{"compound": "a-SiO₂ slab with 4.1 surface OH per nm²", "system": "reaction O-H* + MoO2Cl2 → O-MoO2Cl* + HCl at a full inhibitor layer of phenylphosphonic acid (bound by PhPO3H2 + OH* → PC6H6O3* + H2O; 3.4 per nm²), less one molecule per cell,, 1.45 nm² cell", "method": "rev-vdW-DF2//r2SCAN+rVV10", "remark": "not checked against measurements; one patch of a glass that a learned potential made; the slab has a lower form", "apparent activation energy relative to the separated reactants [eV]": 0.29, "activation energy from the adsorbed state [eV]": 1.45, "energy of the adsorbed products relative to the separated reactants [eV]": 0.26, "energy of the separated products relative to the separated reactants [eV]": 0.20}
{"compound": "a-HfO₂ slab with 6.7 surface OH per nm²", "system": "reaction O-[C8H11O2Si]* + HfCp(NMe2)3 → O-Hf(C5H5)(NMe2)2* + [C8H11O2Si]NMe2* (HfCp(NMe2)3 = (cyclopentadienyl)tris(dimethylamido)hafnium) at a full inhibitor layer of trimethoxy(phenyl)silane (bound by SiPh(OMe)3 + H* → SiC8H11O2* + CH4O; 2.5 per nm²), less one molecule per cell,, 1.19 nm² cell, gas at 10 Pa", "method": "transition-state theory on optB88-vdW//r2SCAN+rVV10", "remark": "not checked against measurements; an unconfirmed saddle; one patch of a glass that a learned potential made; other bonds change too; the reference layer relaxed to a lower form; with estimated vibrations", "log10 of the rate constant from the adsorbed state in s⁻¹ at 250 °C": -9.5}
{"compound": "clean W(110)", "system": "reaction [C4H9S]* + Hf(NMe2)4 → NMe2* + [C4H9S]Hf(NMe2)3 (Hf(NMe2)4 = tetrakis(dimethylamido)hafnium) at a full inhibitor layer of butanethiol (bound by BuSH → C4H9S* + ½ H2; 6.1 per nm²), less one molecule per cell,, 1.48 nm² cell", "method": "rev-vdW-DF2//r2SCAN+rVV10", "remark": "not checked against measurements; from a constrained structure, not a true saddle; the reference layer relaxed to a lower form", "apparent activation energy relative to the separated reactants [eV]": 5.26, "activation energy from the adsorbed state [eV]": 5.82}
{"compound": "clean Cu(111)", "system": "reaction SiH3(NSi2H6) → SiH3* + NSi2H6* at a full inhibitor layer of aniline (bound by aniline → C6H6N* + ½ H2; 5.4 per nm²), 1.48 nm² cell, gas at 10 Pa", "method": "transition-state theory on r2SCAN+rVV10", "remark": "not checked against measurements; from a constrained structure, not a true saddle; the top may be a constrained point on the way into the layer; with estimated vibrations", "log10 A (s⁻¹), reaction from the adsorbed state, 250 °C": 12.1, "log10 of the rate constant from the adsorbed state in s⁻¹ at 250 °C": -33.4}
{"compound": "bare Pt(111)", "system": "reaction Ru(acac)3 → Ru(acac)2* + acac* (Ru(acac)3 = tris(acetylacetonato)ruthenium), 1.67 nm² cell", "method": "RPBE//r2SCAN+rVV10", "remark": "r2SCAN+rVV10 missed its lab check on barriers; a higher saddle may lie on the way; its electronic state is in doubt; the adsorbed molecule has a nearly broken bond; the saddle may be that of another motion", "activation energy from the adsorbed state [eV]": 1.01}
{"compound": "clean Ru(0001)", "system": "HfCl4 adsorbed on a full inhibitor layer of imidazole (bound by imidazole → C3H3N2* + ½ H2; 4.4 per nm²), 1.57 nm² cell", "method": "transition-state theory on rev-vdW-DF2//r2SCAN+rVV10", "remark": "not checked against measurements; with estimated vibrations", "Arrhenius parameter E_a of molecular desorption at 250 °C [eV]": 1.30, "base-10 logarithm of the rate constant for desorption of the intact molecule in s⁻¹ at 150 °C": 1.5, "base-10 logarithm of the rate constant for desorption of the intact molecule in s⁻¹ at 250 °C": 4.4, "base-10 logarithm of the rate constant for desorption of the intact molecule in s⁻¹ at 350 °C": 6.4}
{"compound": "amorphous Si3N4 with 4.3 NH2 and 4.3 NH per nm²", "system": "reaction [C8H17O3P]H* + MoO2Cl2 → [C8H17O3P]MoO2Cl* + HCl at a full inhibitor layer of octylphosphonic acid (bound by OctPO3H2 + NH2* → PC8H18O3* + NH3; 4.3 per nm²), less one molecule per cell,, 1.16 nm² cell, gas at 10 Pa", "method": "transition-state theory on r2SCAN+rVV10", "remark": "not checked against measurements; a chelated product may be lower; an unconfirmed saddle; its edge-sharing tetrahedra may be unusually reactive; one patch of a glass that a learned potential made; the reference layer relaxed to a lower form; the separated products may be too high; the slab has a lower form; with estimated vibrations", "log10(net TOF / s⁻¹) at 250 °C, without competing reactions": -0.7, "log10(net TOF / s⁻¹) at 400 °C, without competing reactions": -0.7, "log10(net TOF / s⁻¹) at 550 °C, without competing reactions": -0.7}
{"compound": "bare TiN(100)", "system": "reaction C2H2N3* + H2 → triazole + H* at a full inhibitor layer of 1,2,4-triazole (bound by triazole → C2H2N3* + ½ H2; 5.6 per nm²), 1.78 nm² cell", "method": "rev-vdW-DF2//r2SCAN+rVV10", "remark": "r2SCAN+rVV10 missed its lab check on layers' densities and losses", "energy of the adsorbed products relative to the separated reactants [eV]": 0.77, "energy of the separated products relative to the separated reactants [eV]": 1.84, "energy required to desorb the gaseous product [eV]": 1.06}
{"compound": "clean Mo(110)", "system": "reaction Ta(NtBu)(NMe2)3 → C10H26N4Ta* + H* (by C-H scission; Ta(NtBu)(NMe2)3 = (tert-butylimido)tris(dimethylamido)tantalum) at a full inhibitor layer of butanethiol (bound by BuSH → C4H9S* + ½ H2; 5.9 per nm²), 1.54 nm² cell", "method": "optB88-vdW//r2SCAN+rVV10", "remark": "not checked against measurements; from a constrained structure, not a true saddle; the inhibitors move aside, over an unknown barrier", "apparent activation energy relative to the separated reactants [eV]": 5.98, "activation energy from the adsorbed state [eV]": 6.83, "increase in TS energy caused by the inhibitor, relative to the uninhibited surface, each at its best site [eV]": 8.83}
{"compound": "amorphous WO3 with 4.1 OH per nm² (a model of tungsten's native oxide), carrying the product of O-H* + MoOF4 → O-MoOF3* + HF", "system": "H2 adsorbed, 1.46 nm² cell", "method": "transition-state theory on rev-vdW-DF2//r2SCAN+rVV10", "remark": "not checked against measurements; one patch of a glass that a learned potential made; the precursor's own reaction is doubtful", "Arrhenius parameter E_a of molecular desorption at 250 °C [eV]": 0.08, "base-10 logarithm of the rate constant for desorption of the intact molecule in s⁻¹ at 150 °C": 11.5, "base-10 logarithm of the rate constant for desorption of the intact molecule in s⁻¹ at 250 °C": 11.7, "base-10 logarithm of the rate constant for desorption of the intact molecule in s⁻¹ at 350 °C": 11.8, "base-10 logarithm of the rate constant for desorption of the intact molecule in s⁻¹ at 450 °C": 11.8}
{"compound": "hydroxylated monoclinic ZrO2(-111), with 4.5 bridging OH per nm²", "system": "tris(acetylacetonato)ruthenium adsorbed, 1.33 nm² cell, gas at 10 Pa", "method": "transition-state theory on r2SCAN+rVV10", "remark": "not checked against measurements; a lower, reacted state exists", "lg θ_eq for molecular adsorption at 250 °C, with no reactions considered": -4.5}
{"compound": "clean Ir(111)", "system": "inhibitor layer of butanethiol (bound by BuSH → C4H9S* + ½ H2), 1.59 nm² cell", "method": "optB88-vdW//r2SCAN+rVV10", "remark": "r2SCAN+rVV10 missed its lab check on layers' densities and losses", "number of molecules per unit area at saturation (until sites run out or further molecules gain over 1.9 eV less than the first) [molecules per nm²]": 6.3}